PBEsol on HSE06 geometries gives the (Al_Hf–Si_Hf) defect complex in ordered Hf₀.₅Zr₀.₅O₂ [No. 7] (polar orthorhombic phase, Hf and Zr in alternate (001) planes, charge 0, spin 1/2, about C1 symmetry, nucleus: O with 1 Hf at 2.05 Å, 1 Al at 2.08 Å, 1 Zr at 2.17 Å and 1 O at 2.19 Å, 2.19 Å from the atom with the most spin) (remark: a lower, rearranged state exists) an isotropic ¹⁷O hyperfine coupling a of -58.9 MHz, an axial ¹⁷O hyperfine coupling b (A∥ = a + 2b) of -48.7 MHz, a quadrupole coupling eQVzz/h of ¹⁷O of -3.93 MHz and a net spin on the atom (in its Voronoi cell) of 0.310 electrons. HSE06 gives the (In_Hf–La_Hf) defect complex in monoclinic HfO₂ (charge -1, spin 1/2, about C1 symmetry, nucleus: O with 1 O at 2.12 Å and 3 Hf at 2.16 to 2.18 Å, with the most spin) (remark: this charge is never the stable one) an isotropic ¹⁷O hyperfine coupling a of -72.8 MHz, an axial ¹⁷O hyperfine coupling b (A∥ = a + 2b) of -80.1 MHz, a quadrupole coupling eQVzz/h of ¹⁷O of -7.33 MHz, a field-gradient asymmetry η of 0.18, a net spin on the atom (in its Voronoi cell) of 0.489 electrons and a net s spin on the atom (in its PAW sphere) of 0.012 electrons. HSE06 predicts that the point defect Sc_Zr in m-O₂Zr (charge 0, spin 1/2, about C1 symmetry, nucleus: O with 2 Zr at 2.02 to 2.13 Å and 1 Sc at 2.06 Å, 2.79 Å from the atom with the most spin) (remark: a lower, rearranged state exists) has an isotropic ¹⁷O hyperfine coupling a of -4.79 MHz, an axial ¹⁷O hyperfine coupling b (A∥ = a + 2b) of -4.70 MHz, a quadrupole coupling eQVzz/h of ¹⁷O of 0.58 MHz, a field-gradient asymmetry η of 0.41, a net spin on the atom (in its Voronoi cell) of 0.026 electrons and a net s spin on the atom (in its PAW sphere) of 0.001 electrons. r²SCAN on HSE06 geometries gives the (F_O–Ga_Al) defect complex in α-Al₂O₃ [No. 167] (charge 0, spin 1/2, about C1 symmetry, nucleus: O with 3 Al at 1.82 to 1.94 Å and 1 Ga at 1.93 Å, 1.93 Å from the atom with the most spin) (remark: this charge is never the stable one; in a test radical the isotropic part was over 25% off the all-electron value) an isotropic ¹⁷O hyperfine coupling a of -107 MHz and an axial ¹⁷O hyperfine coupling b (A∥ = a + 2b) of -13.6 MHz. PBEsol on HSE06 geometries gives the (In_Sn–N_O) defect complex in cassiterite (O₂Sn) (charge +3, spin 1/2, about C1 symmetry, nucleus: O with 1 N at 1.36 Å and 2 Sn at 2.24 Å, 1.36 Å from the atom with the most spin) an isotropic ¹⁷O hyperfine coupling a of -3.12 MHz, an axial ¹⁷O hyperfine coupling b (A∥ = a + 2b) of -15.3 MHz, a quadrupole coupling eQVzz/h of ¹⁷O of -11.5 MHz and a net spin on the atom (in its Voronoi cell) of 0.093 electrons. DD-PBE0 on HSE06 geometries gives the point defect Cd_Si in low quartz (O₂Si) (charge +2, spin 2, about C2 symmetry, nucleus: O with 2 Si at 1.59 to 1.64 Å, 2.48 Å from the atom with the most spin, mean of 2 alike) (remark: a lower, rearranged state exists; the ground state is unsure) an isotropic ¹⁷O hyperfine coupling a of -0.89 MHz, an axial ¹⁷O hyperfine coupling b (A∥ = a + 2b) of -2.30 MHz, a quadrupole coupling eQVzz/h of ¹⁷O of -5.21 MHz and a net spin on the atom (in its Voronoi cell) of 0.044 electrons. r²SCAN on HSE06 geometries gives the point defect Pb_Ga in beta-Ga₂O₃ (charge 0, spin 1/2, on the Ga site with 6 O at a mean 2.00 Å, about Cs symmetry, nucleus: O with 3 Ga at 1.87 to 2.07 Å and 1 Pb at 2.28 Å, 2.28 Å from the atom with the most spin) (remark: this charge is never the stable one; in a test radical the isotropic part was over 25% off the all-electron value) an isotropic ¹⁷O hyperfine coupling a of -57.3 MHz and an axial ¹⁷O hyperfine coupling b (A∥ = a + 2b) of -14.0 MHz. DD-PBE0 on HSE06 geometries predicts that the point defect Al_Ge in alpha-quartz GeO₂ (charge +1, spin 1, about C2 symmetry, nucleus: O with 2 Ge at 1.72 to 1.76 Å, 2.74 Å from the atom with the most spin, mean of 2 alike) has an isotropic ¹⁷O hyperfine coupling a of -2.51 MHz, an axial ¹⁷O hyperfine coupling b (A∥ = a + 2b) of -2.94 MHz, a quadrupole coupling eQVzz/h of ¹⁷O of -7.68 MHz and a net spin on the atom (in its Voronoi cell) of 0.028 electrons. PBEsol on HSE06 geometries gives the point defect Co_Ti in rutile O₂Ti (charge 0, spin 1/2, about C1 symmetry, nucleus: O with 1 Co at 1.89 Å and 2 Ti at 1.92 to 1.98 Å, 1.89 Å from the atom with the most spin, mean of 3 alike) (remark: a lower, rearranged state exists) an isotropic ¹⁷O hyperfine coupling a of -2.30 MHz, an axial ¹⁷O hyperfine coupling b (A∥ = a + 2b) of 4.78 MHz, a quadrupole coupling eQVzz/h of ¹⁷O of -4.86 MHz and a net spin on the atom (in its Voronoi cell) of 0.028 electrons. r²SCAN on HSE06 geometries gives the point defect S_O in rock-salt MgO (charge +1, spin 1/2, about D2h symmetry, nucleus: O with 6 Mg at 2.10 to 2.14 Å, 3.0 Å from the atom with the most spin, mean of 8 alike) (remark: in a test radical the isotropic part was over 25% off the all-electron value) an isotropic ¹⁷O hyperfine coupling a of -2.83 MHz and an axial ¹⁷O hyperfine coupling b (A∥ = a + 2b) of -4.23 MHz. PBEsol on HSE06 geometries predicts that the (Si_Hf–Hᵢ) defect complex in zircon-type HfO₄Si (charge +2, spin 1/2, about C1 symmetry, nucleus: O with 1 Si at 1.58 Å, 1 H at 1.81 Å and 1 Hf at 2.10 Å, 2.55 Å from the atom with the most spin) has an isotropic ¹⁷O hyperfine coupling a of -8.16 MHz, an axial ¹⁷O hyperfine coupling b (A∥ = a + 2b) of -16.7 MHz, a quadrupole coupling eQVzz/h of ¹⁷O of -2.19 MHz and a net spin on the atom (in its Voronoi cell) of 0.105 electrons. r²SCAN on HSE06 geometries gives the (N_O–Vac_Y) defect complex in bixbyite O₃Y₂ (charge 0, spin 1, on the Y site with 6 O at a mean 2.28 Å, about C1 symmetry, nucleus: O with 3 Y at 2.13 to 2.24 Å, 3.56 Å from the atom with the most spin) (remark: in a test radical the isotropic part was over 25% off the all-electron value) an isotropic ¹⁷O hyperfine coupling a of -1.06 MHz and an axial ¹⁷O hyperfine coupling b (A∥ = a + 2b) of -0.69 MHz.